formula  space group  case  functional  remark  result  measured
Co3PdSi4  R3, No. 146  Al_{Co}, 1 in every 12 substituted  GGA-PBEsol  -  lattice constant a 6.389 Å; lattice constant c 7.934 Å; mean distance from the doped site to its 13 nearest neighbours 2.624 Å; change in volume per atom 2.316 %  -
ZrMo2O8  -  Nb substituting for Mo in a sheet, 25% Nb  HSE06@PBE  doubtful: the cells may differ in a second way, such as a distortion that only some of them made, so their differences needn't come from the stated change  calculated widest gap near the Fermi level 2.911 eV; calculated gap between filled and empty levels 2.046 eV; largest spin moment on one atom 0.428 μB  -
Bi2Te3 (bismuth telluride)  R-3m, No. 166  two-dimensional (2D) nanosheet, 3 ML  HSE06+D3(BJ)  -  calculated smallest direct gap 0.761 eV  bulk Bi2Te3 (R-3m): smallest direct gap = 0.18 eV
Li2Mg (100)  Cmcm, No. 63  d_slab = 7.3 Å  PBE+D3(BJ)  doubtful: it includes the strain energy of another functional's geometry  surface energy 0.80 J/m²  -
spinel CuCr2Se4  -  -  GGA-PBE  -  lattice constant a 10.41 Å; density 5.697 g/cm³; mean distance to the nearest neighbour 2.431 Å; mean distance from Cu to its 4 nearest neighbours 2.394 Å  a = 10.356 Å (spinel), density = 5.818 g/cm³ (spinel, ceramic, X-ray density)
HfWO5  Pmm2, No. 25  -  r²SCAN  doubtful: it includes the strain energy of another functional's geometry  formation energy -2.79 eV per atom  -
wurtzite CdTe  P63mc  (11-20) surface, 9.3 Å film  GGA-PBE  -  electron affinity 3.85 eV  CdTe (zinc blende, F-43m): electron affinity = 4.28 eV (300 K)
TiSnS4  -  two-dimensional (2D) nanosheet  revPBE  -  calculated band gap 0.19 eV  -
rock-salt MgS  Fm-3m  (001) surface, 15.5 Å film  BLYP  -  electron affinity 2.49 eV  -
wurtzite aluminum phosphide (10-10)  -  d_slab = 16.7 Å  PBE+D3  -  calculated smallest direct gap 1.921 eV  bulk AlP (zincblende, F-43m): smallest direct gap = 3.62 eV (300 K, excitonic gap, photoluminescence)
BaNCSCl  P21/m  -  optB88-vdW  -  formation energy -1.34 eV per atom  -
MoGeSi  I4mm  -  PET-OMat-S (machine-learned potential)  -  lowest optical phonon at the zone centre (negative if imaginary) 185.5 cm⁻¹  -